DFT results

bare Si(111), with adatoms and rest atoms (2×2), surface Si atom (bonded to 3 Si, and to Si of the adsorbate; 1.0 Å below the adsorbate-free surface's top heavy atom) beside reacted SiMe3Cl (split into C3H9Si (on Si) and Cl (on Si)), at a coverage of 0.65/nm² by PBEsol ΔSCF on r2SCAN+rVV10 geometries (remark: its lab check passed, but had no case like this; the real surface's full reconstruction is left out; other products may be lower) -> E_B(Si 2p3/2) (adsorbate-free surface E_vac = 0, calibrated to one experimental line) 104.08 eV, XPS chemical shift of Si 2p3/2 from the substrate component -0.15 eV
Si0.5Ge0.5(100) with all dimers as OH–Si–Ge–H, alternating in orientation along the row, surface Si atom (bonded to Si and 2 Ge, and to C of the adsorbate; 1.5 Å below the adsorbate-free surface's top heavy atom) beside reacted AlMe3 (split into C2H7AlO (with OH from the slab, with no bond to the surface) and CH3 (on Si)), at a coverage of 0.82/nm² by PBEsol ΔSCF on r2SCAN+rVV10 geometries (remark: its lab check passed, but had no case like this; one random arrangement of the alloy; other products may be lower) -> E_B(Si 2p3/2) (adsorbate-free surface E_vac = 0, calibrated to one experimental line) 104.00 eV, XPS chemical shift of Si 2p3/2 from the substrate component 0.24 eV